Simulation summary

monoclinic K2UTiS6 (space group Cm) by HSE06 → computed band gap 0.92 eV
rhombohedral Sc3GaO6 (space group R-3) by HSE06 → computed band gap 6.26 eV
hexagonal Sr2Au2BiAs (space group P-6m2) by HSE06 → computed band gap 0.00 eV
rhombohedral LaNdN2 (space group R-3m) by HSE06 (remark: 4f levels left out) → computed band gap 0.77 eV